DFT results

Task: estimate the MACE-MPA-0 (machine-learned potential) result for Nb1 O8 Ta2 Ti1 [P-1, triclinic].
Answer: ΔH_f -2.85 eV per atom

Q: What does DFT-PBEsol give for ordered Si0.5Sn0.5 [P63mc, hexagonal]?
A: The ΔH_f is 0.15 eV per atom.

Task: estimate the DFT-r2SCAN result for ordered Sc0.75In0.25N [Pmmm, orthorhombic].
Answer: ΔH_f -1.60 eV per atom

Q: What does DFT (LDA) give for Pb1 S1 Se1 Sn1 [R3m, rhombohedral] (remark: doubtful: it includes the strain energy of another functional's geometry)?
A: The ΔH_f is -0.48 eV per atom.

Task: estimate the rSCAN result for ordered Ga0.5Al0.5P [Pmn21, orthorhombic] (remark: doubtful: it includes the strain energy of another functional's geometry).
Answer: ΔH_f -0.64 eV per atom

Q: What does DFT-r2SCAN give for Mo1 Re1 S4 [Pmma, orthorhombic] (remark: doubtful: it includes the strain energy of another functional's geometry)?
A: The ΔH_f is -0.68 eV per atom.

Q: What does PET-OMat-S (machine-learned potential) give for Hf1 N1 Sc1 Zr2 [Cmc21, orthorhombic]?
A: The ΔH_f is -0.73 eV per atom.

Task: estimate the DFT-r2SCAN result for defect chalcopyrite CdAl2Te4 [I-4, tetragonal] (remark: doubtful: it includes the strain energy of another functional's geometry).
Answer: ΔH_f -0.58 eV per atom

Q: What does MACE-MPA-0+D3(BJ) (machine-learned potential) give for Zr3GeO8 [I-42m]?
A: The ΔH_f is -3.18 eV per atom.

Q: What does DFT (LDA) give for a sheet of Hf4Te7Se (remark: doubtful: it includes the strain energy of another functional's geometry)?
A: The ΔH_f is -0.78 eV per atom.

Task: estimate the WC result for O6 Ru1 Sr2 Zr1 [I4/m, tetragonal] (remark: doubtful: it includes the strain energy of another functional's geometry).
Answer: ΔH_f -2.65 eV per atom

Task: estimate the DFT-PBEsol result for Pt1 S6 Se2 Sn3 [R-3m, rhombohedral].
Answer: ΔH_f -0.42 eV per atom

Task: estimate the optB86b-vdW result for ordered Sn0.5Ge0.5Se2 [C2/m, monoclinic] (remark: doubtful: it includes the strain energy of another functional's geometry).
Answer: ΔH_f -0.24 eV per atom

Q: What does DFT-PBEsol give for Mg5ZnO6 [C2/m]?
A: The ΔH_f is -2.59 eV per atom.

Task: estimate the DFT-PBE result for MnZrO3 [R3c] (remark: not the ground state).
Answer: ΔH_f -2.57 eV per atom

Q: What does DFT (LDA) give for a 2D sheet of Bi1 Sb1 Sc2 Se4 Te2 [Cm, monoclinic] (1-layer) (remark: doubtful: it includes the strain energy of another functional's geometry)?
A: The ΔH_f is -0.90 eV per atom.